LaVI5O16 (P21/c) by HSE06+D3 -> calculated least direct gap 3.62 eV
α-copper indium diselenide by B3LYP -> lattice constant a 5.932 Å, lattice constant c 11.913 Å [experiment: a = 5.78, c = 11.6 Å (chalcopyrite)]
Rb (Im-3m) by rVV10 -> lattice constant a 5.470 Å [experiment: a = 5.7 Å (bcc)]
cesium manganese bromide (P63/mmc) by revPBE, Reuss's bound, as under hydrostatic pressure -> bulk modulus 8 GPa
Ba(IO3)2·H2O (C2/c) by PBE0 -> calculated least direct gap 6.15 eV
orthorhombic dicalcium germanide, r2SCAN-optimized structure by mBJ -> calculated least direct gap 0.67 eV
tungsten oxytetrachloride (I4) by rev-vdW-DF2 -> formation energy -1.36 eV/atom [experiment: formation enthalpy -671.11 kJ/mol (single crystal, 298.15 K, solution calorimetry)]
β-UO3 (P21) by r2SCAN0 -> formation energy -3.38 eV/atom [experiment: formation enthalpy -292.6 kcal/mol (β, 298 K, solution calorimetry)]